{"compound": "hexagonal CsScS2", "space_group": "P63/mmc", "method": "r²SCAN", "effective mass of electrons [m_0]": 0.57}
{"compound": "monoclinic Mg3Nb2O8", "space_group": "C2/m", "method": "MVS", "remark": "doubtful", "effective mass of electrons [m_0]": 2.57}
{"compound": "orthorhombic K3Na2AgTe3", "space_group": "Amm2", "method": "HSE06", "effective mass of electrons [m_0]": 0.19}
{"compound": "orthorhombic BaAgAsO4", "space_group": "Cmcm", "method": "LDA", "effective mass of electrons [m_0]": 0.36}
{"compound": "tetragonal BaHN", "space_group": "I4mm", "method": "r²SCAN", "effective mass of electrons [m_0]": 0.45}
{"compound": "monoclinic KBaGaO3", "space_group": "C2/m", "method": "HLE16", "effective mass of electrons [m_0]": 0.78}
{"compound": "tetragonal Ag2WSe4", "space_group": "I-42m", "method": "BEEF-vdW", "remark": "doubtful: it relaxed to a cell whose proportions differ from the given one's by over 8%", "effective mass of electrons [m_0]": 1.87}
{"compound": "HgPbSSe", "space_group": "P63mc", "method": "GGA-PBEsol", "effective mass of electrons [m_0]": 0.21}
{"compound": "rhombohedral KCa2InCl6", "space_group": "R3", "method": "r²SCAN", "effective mass of electrons [m_0]": 0.74}
{"compound": "rhombohedral MgSc2O4", "space_group": "R3m", "method": "r²SCAN", "effective mass of electrons [m_0]": 1.00}
{"compound": "orthorhombic GaAlBN3", "space_group": "Imm2", "method": "GGA-PBEsol", "effective mass of electrons [m_0]": 0.42}
{"compound": "tetragonal ZnBe4SSe4", "space_group": "I-4m2", "method": "GGA-PBEsol", "effective mass of electrons [m_0]": 0.42}